Calculated properties

We ran r²SCAN on Ti4Ir3 [P-1] and found that its root-mean-square Fermi velocity is 2.65 10⁵ m/s, its plasma frequency along a is 2.72 eV, its plasma frequency along b is 2.42 eV and its plasma frequency along c is 2.47 eV.
When FeMnO5Y [Pbam] is calculated with r2SCAN+U, the free path beyond which half of the heat is carried at 300 K by the Boltzmann equation in r2SCAN+U is 67.7 nm and the share of the heat-carrying phonons' scattering that is by four-phonon collisions at 300 K by the Boltzmann equation in r2SCAN+U is 2.9 %.
We ran r²SCAN on Ho2Ga3Si [Pmm2] and found that its density is 7.96 g/cm³, its energy above competing phases is -6 meV/atom and its states at Fermi level is 0.27 per eV per atom.
We ran r2SCAN+rVV10 on O8Sb2Zn3 [P21/c] and found that its density is 5.62 g/cm³, its energy above competing phases is 182 meV/atom and its cohesive energy is 4.07 eV/atom.
We ran DD-r2SCANH with spin-orbit coupling on ordered Mg0.25Cd0.25Zn0.5Te [I-4] and found that its calculated band gap is 2.42 eV.
When O4SnTi [Cmmm] is calculated with r2SCAN+rVV10, the shear modulus is 108 GPa and the Young's modulus is 279 GPa.
We ran AMSET without the carriers' screening of phonons (r2SCAN's bands fitted to HSE06's, with spin-orbit coupling) on As2Se2Te [C2/m] and found that its mobility of holes at 600 K by AMSET is 10 cm²/(V s), its peak power factor with holes at 600 K by AMSET is 9.7 μW/(cm K²), its Seebeck coefficient with 10¹⁹ holes per cm³ at 600 K by AMSET is 413 μV/K, its peak figure of merit with holes at 600 K for an assumed lattice is 0.39, its mobility of holes at 600 K by AMSET along the second-best axis is 9 cm²/(V s) and its rate at which polar phonons scatter holes in the pure crystal at 600 K is 196.4 per ps.
When Mg2O4Zr [C2/m] is calculated with r2SCAN, Reuss's bound at 300 K, the Reuss bulk modulus at 300 K by r2SCAN is 132.9 GPa.
We ran r²SCAN on AlN4Ti3 [Pm-3m] and found that its density is 5.07 g/cm³, its energy above competing phases is 169 meV/atom, its cohesive energy is 6.30 eV/atom and its states at Fermi level is 0.37 per eV per atom.
We ran Boltzmann equation in r2SCAN, with Ge's mass set to 204 on ternary skutterudite Ge3Rh2S3 [R-3] (temperature: 300, mass of: Ge, mass: 204.0) and found that its share of the lattice thermal conductivity that is tunnelling between modes at 300 K by the Boltzmann equation in r2SCAN, with one element's mass changed is 2.00 %, its share of the heat-carrying phonons' scattering that is by four-phonon collisions at 300 K by the Boltzmann equation in r2SCAN, with one element's mass changed is 2.0 %, its free path beyond which half of the heat is carried at 300 K by the Boltzmann equation in r2SCAN, with one element's mass changed is 264.5 nm, its lattice thermal conductivity along a at 300 K by the Boltzmann equation in r2SCAN, with one element's mass changed is 9.31 W/(m K), its lattice thermal conductivity along b at 300 K by the Boltzmann equation in r2SCAN, with one element's mass changed is 9.31 W/(m K) and its lattice thermal conductivity along c at 300 K by the Boltzmann equation in r2SCAN, with one element's mass changed is 9.55 W/(m K).
When BaSrY4O8 [Pmc21] is calculated with a fit to the RPA's screening (on r2SCAN's bands), the inverse range of the screening is 1.41 Å⁻¹.
We ran r2SCANh on ordered Mg0.25Zn0.75Te [I-42m] and found that its static permittivity is 9.3.
When the (100) ordered CdSe0.25S0.75 surface [P-43m] is calculated with r2SCAN+rVV10, the surface energy is 0.69 J/m².
We ran r2SCAN+DMFT at 600 K with no U on the anions, paramagnetic, from the conductivity under 0.5 eV on HfTa2N [P4/nmm] and found that its plasma energy of the conductivity under 0.5 eV by DMFT is 5.52 eV.
We ran r²SCAN on A15 Mo3Pt [Pm-3n] and found that its density is 12.95 g/cm³, its energy above competing phases is 67 meV/atom, its cohesive energy is 5.73 eV/atom and its states at Fermi level is 0.94 per eV per atom.
When AgNb2Se4 [P3m1] is calculated with r2SCAN+rVV10, the volume is 21.3 Å³ per atom.